Computed values

[r²SCAN] Cr3Si in Pm-3n, +2% biaxial strain in the (001) plane (remark: doubtful): strain-induced change in total energy = 15.47 meV/atom
[GGA-PBEsol] rhombohedral Mg2InVO6 in R3: K_0 = 140 GPa
[DFT-LDA] orthorhombic Ti2CoIrGe2 in Pmc2_1: volume = 14.0 Å³/atom
[r²SCAN] Na2Se5 in C2/m: median energy of optical excitations = 2.717 eV